Computed values

r²SCAN with half a core hole run on a-InGaO (In:Ga = 3:1), O atom (neighbours Ga at 1.91 Å (which has 4 O), In at 2.25 Å (5 O), In at 2.26 Å (5 O), In at 2.53 Å (6 O); 3.18 Å from the defect) at an O vacancy (charge +2; the missing O was bonded to 2 In and 2 Ga; nearest metals Ga at 2.3 Å, In at 2.3 Å, Ga at 2.4 Å, In at 2.6 Å and Ga at 3.4 Å), convolved with a 1 eV broadening function, energies calibrated on the observed peak of ZnO (remark: not checked against measurements; a learned potential made the glass; includes a lasting rearrangement of the glass) finished: peak cross-section of the O K-edge absorption (1st of 2 peaks) = 1.37 Mb, peak cross-section of the O K-edge absorption (2nd of 2 peaks) = 0.92 Mb
LAK with a full core hole on r²SCAN geometries run on amorphous InGaZnO_x (In/Ga/Zn molar ratio 10/1/1), O atom (neighbours Ga at 1.85 Å (which has 4 O), In at 2.15 Å (6 O), In at 2.17 Å (5 O), In at 2.31 Å (6 O)), defect-free quenched configuration #5, spectral broadening 1 eV, measured ZnO peak used as the energy calibration standard (remark: not checked against measurements; a learned potential made the glass) finished: peak cross-section of the O K-edge absorption (1st of 2 peaks) = 1.20 Mb, peak cross-section of the O K-edge absorption (2nd of 2 peaks) = 0.69 Mb
LAK with a full core hole on r²SCAN geometries run on a-InZnO (In:Zn = 5:1), O atom (neighbours In at 2.05 Å (which has 4 O), In at 2.07 Å (5 O), In at 2.11 Å (5 O); 2.75 Å from the defect) at an O vacancy (charge 0; the missing O was bonded to 3 In; nearest metals In at 1.9 Å, In at 2.5 Å, In at 2.5 Å, In at 3.1 Å and In at 3.3 Å), convolved with a 1 eV broadening function, energies calibrated on the observed peak of ZnO (remark: not checked against measurements; a learned potential made the glass; it may ionize in a larger cell) finished: peak cross-section of the O K-edge absorption (1st of 3 peaks) = 0.77 Mb, peak cross-section of the O K-edge absorption (2nd of 3 peaks) = 0.89 Mb, peak cross-section of the O K-edge absorption (3rd of 3 peaks) = 0.56 Mb
r²SCAN with half a core hole run on amorphous In-Ga-Zn oxide (In:Ga:Zn = 2:1:3), O atom (neighbours In at 2.05 Å (which has 5 O), Zn at 2.16 Å (5 O), In at 2.28 Å (6 O), In at 2.29 Å (6 O)), defect-free, quenched sample 6, 1 eV broadening, energy scale calibrated to ZnO's measured peak (remark: not checked against measurements; a learned potential made the glass) finished: peak cross-section of the O K-edge absorption (1st of 2 peaks) = 1.12 Mb, peak cross-section of the O K-edge absorption (2nd of 2 peaks) = 0.98 Mb
r²SCAN with half a core hole run on amorphous In-Zn oxide (In:Zn = 1:2), O atom (neighbours Zn at 1.99 Å (which has 4 O), Zn at 2.01 Å (4 O), Zn at 2.01 Å (4 O), In at 2.08 Å (4 O); 2.63 Å from the defect) at an O vacancy (charge 0; the missing O was bonded to 2 In and 1 Zn; nearest metals In at 1.6 Å, Zn at 1.6 Å, In at 2.1 Å, Zn at 2.9 Å and Zn at 3.2 Å), 1 eV broadening, energy scale calibrated to ZnO's measured peak (remark: not checked against measurements; a learned potential made the glass) finished: peak cross-section of the O K-edge absorption (the only peak) = 1.37 Mb
r²SCAN with half a core hole run on a-GaZnO (Ga:Zn = 1:5), O atom (neighbours Ga at 1.84 Å (which has 4 O), Zn at 1.91 Å (3 O), Zn at 1.99 Å (4 O); 3.03 Å from the defect) at an O vacancy (charge +2; the missing O was bonded to 1 Ga and 3 Zn; nearest metals Zn at 2.3 Å, Zn at 2.4 Å, Zn at 2.5 Å, Ga at 3.1 Å and Zn at 3.4 Å), convolved with a 1 eV broadening function, energies calibrated on the observed peak of ZnO (remark: not checked against measurements; a learned potential made the glass; includes a lasting rearrangement of the glass) finished: peak cross-section of the O K-edge absorption (1st of 2 peaks) = 1.35 Mb, peak cross-section of the O K-edge absorption (2nd of 2 peaks) = 0.57 Mb
LAK with a full core hole on r²SCAN geometries run on low-density amorphous structure of InGaZnO₄ at 5.53 grams per cubic centimetre, O atom (neighbours Ga at 1.84 Å (which has 4 O), In at 2.10 Å (4 O), In at 2.14 Å (4 O); 3.48 Å from the defect) at an O vacancy (charge 0; the missing O was bonded to 3 In and 1 Zn; nearest metals In at 1.7 Å, Zn at 2.0 Å, In at 2.5 Å, In at 2.9 Å and In at 2.9 Å), convolved with a 1 eV broadening function, energies calibrated on the observed peak of ZnO (remark: not checked against measurements; a learned potential made the glass) finished: peak cross-section of the O K-edge absorption (1st of 4 peaks) = 0.90 Mb, peak cross-section of the O K-edge absorption (2nd of 4 peaks) = 0.55 Mb, peak cross-section of the O K-edge absorption (3rd of 4 peaks) = 0.45 Mb, peak cross-section of the O K-edge absorption (4th of 4 peaks) = 0.35 Mb
r²SCAN with half a core hole run on amorphous InGaZnO_x (In/Ga/Zn molar ratio 1/3/6), O atom (neighbours Ga at 1.85 Å (which has 4 O), Zn at 1.90 Å (4 O), Zn at 1.91 Å (4 O)), defect-free quenched configuration #6, spectral broadening 1 eV, measured ZnO peak used as the energy calibration standard (remark: not checked against measurements; a learned potential made the glass) finished: peak cross-section of the O K-edge absorption (1st of 3 peaks) = 1.48 Mb, peak cross-section of the O K-edge absorption (2nd of 3 peaks) = 0.79 Mb, peak cross-section of the O K-edge absorption (3rd of 3 peaks) = 0.46 Mb